Within PET-OMat-S (machine-learned potential), Sc2Li2Sn (P4/mbm) is found to have a lowest optical phonon at the zone centre (negative if imaginary) of 71.20 cm⁻¹.
Within DFT-PBE, Si5C3 (P-43m) (under biaxial strain of +3% in the (001) plane) is found to have a lowest optical phonon at the zone centre (negative if imaginary) of 246.5 cm⁻¹.
Within DFT (LDA), TiMoS3Se (P3m1) is found to have a lowest optical phonon at the zone centre (negative if imaginary) of 28.20 cm⁻¹.
Ti2GaAl (P4/mmm) (under biaxial strain of +2.25% in the (001) plane) was studied in DFT-PBE, where its lowest optical phonon at the zone centre (negative if imaginary) equals 152.0 cm⁻¹.
gamma-CuTi-type TiAg (+1.5% strain along [100], no Poisson relaxation) was studied in DFT-PBEsol, where its lowest optical phonon at the zone centre (negative if imaginary) equals 95.00 cm⁻¹.
Within PET-OMAD-S+D3(BJ) (machine-learned potential), BiSbSeTe2 (R3m) (under biaxial strain of -0.75% in the (0001) plane) is found to have a lowest optical phonon at the zone centre (negative if imaginary) of 48.89 cm⁻¹.
cubic potassium tantalum oxide (under biaxial strain of -1% in the (001) plane) was studied in SevenNet-l3i5 (machine-learned potential), where its lowest optical phonon at the zone centre (negative if imaginary) equals -115.2 cm⁻¹.
Within DFT-PBEsol, AuCuSn2 (P-3m1) (under uniaxial strain of -3.6% in the [0001] direction) is found to have a lowest optical phonon at the zone centre (negative if imaginary) of 77.31 cm⁻¹.
TaReMo2P4 (Pmm2) was studied in MACE-MPA-0 (machine-learned potential), where its lowest optical phonon at the zone centre (negative if imaginary) equals 63.22 cm⁻¹.
Mo3Re7 (P3m1) was studied in SevenNet-l3i5 (machine-learned potential), where its lowest optical phonon at the zone centre (negative if imaginary) equals -32.91 cm⁻¹.
CsKClI (R3m) was studied in DFT-PBE, where its lowest optical phonon at the zone centre (negative if imaginary) equals 48.49 cm⁻¹, its mean electronic relative permittivity equals 2.598, its long-wavelength refractive index (mean over directions) equals 1.612 and its birefringence (extraordinary less ordinary index) equals 0.000.
InGaSe2 (P63mc) was studied in DFT (LDA), where its lowest optical phonon at the zone centre (negative if imaginary) equals 20.61 cm⁻¹.
Within DFT-PBE, aluminium antimonide (F-43m) (under biaxial strain of -2.4% in the (001) plane) is found to have a lowest optical phonon at the zone centre (negative if imaginary) of 311.9 cm⁻¹.
Within DFT-PBE, Cd4Zn2S5Te (P3m1) (0.5 GPa) is found to have a lowest optical phonon at the zone centre (negative if imaginary) of 24.73 cm⁻¹.
Sc2InN3 (P-3m1) (+2% biaxial strain in the (0001) plane) was studied in DFT (LDA), where its lowest optical phonon at the zone centre (negative if imaginary) equals 117.7 cm⁻¹ and its mean electronic relative permittivity equals 9.614.
Hg2SeTe (R3m) was studied in DFT-PBE, where its lowest optical phonon at the zone centre (negative if imaginary) equals 19.88 cm⁻¹.